Formula, Case, Method, Remark, Energy relative to AbbA BcB stacking [meV per unit cell], Interlayer separation measured between the facing planes of atoms [Å], Electrostatic potential difference (vacuum above minus vacuum below) [mV]
parallel bilayer of H-WTe2 on GaS with its upper layer shifted 7/12 of the cell's long diagonal from AbbA AbA stacking, "sites lettered from the bottom, anions in capitals, strained to a common lattice, AbbA BcB is at 1/3", r2SCAN+rVV10, not checked against measurements, -1.50, 3.456, 0.3